orthorhombic Cu2InN in Cmcm by DFT (PBE) => volume 18 Å³ per atom